Calculated properties

1. tetragonal Sr2AlNbO6 (strontium aluminum niobate) in P4/mmm, P4/mmm ordered phase, 33% dissimilar pairs: MACE-MPA-0 (machine-learned potential) total-energy difference E − E(ordered Fm-3m) 54.56 meV per atom
2. tetragonal ordered HfSi0.5Ge0.5O4 in I-4m2: r²SCAN absorption edge at α = 10 μm⁻¹ 6.289 eV, reflectivity R(λ = 589 nm) 10.60 %, n at 589 nm 1.965, optical constant k at λ = 589 nm 0.000, n at 193 nm 2.853, optical constant k at λ = 193 nm 0.326
3. orthorhombic OsF2I2 in Cmmm: HSE06 computed bandgap energy 1.8 eV
4. hexagonal BaPdO3 in P63mc: MACE-MPA-0 (machine-learned potential) arithmetic mean of the Voigt and Reuss shear moduli 28.33 GPa, E_VRH 73.74 GPa, stiffness matrix element C11 105.2 GPa, stiffness matrix element C12 40.30 GPa, stiffness matrix element C13 27.93 GPa, stiffness matrix element C33 160.1 GPa
5. trigonal AgGaS2 (silver thiogallate) in P3m1, uniaxial [11-20] strain of -1.5%: GLLB-SC hole eff. mass (directional harmonic avg.) 0.725 m_0
6. tetragonal MnCu3Zn4 in P4/mmm: PBEsol magnetic moment 0.3 Bohr magnetons per atom
7. tetragonal Ba2AgSbO6 in I4/m, uniaxial [001] strain of +1.2%: PBEsol (remark: doubtful: two programs disagree under PBEsol) hole eff. mass (directional harmonic avg.) 3.449 m_0
8. monoclinic KBiSSe in P2/m: r²SCAN average volume per atom 29 Å³ per atom
9. triclinic C10H10Cl2ZnN6O2 in P-1, lattice parameters set to C10H10Cl2HgN6O2 values: r2SCAN+D3(BJ) hole eff. mass (directional harmonic avg.) 3.186 m_0
10. monoclinic C2H12Ga2N2 in P21/c, at 1 gigapascals: rVV10 electron effective mass 1.22 m_0
11. tetragonal HfNbZn6 in P4/mmm: r2SCAN-L (remark: doubtful: it includes the strain energy of another functional's geometry) E_form -0.2 eV per atom
12. orthorhombic ordered Ba0.5Sr0.5Al2Te2Se2 in C222: LDA (remark: doubtful: it includes the strain energy of another functional's geometry) E_form -1.1 eV per atom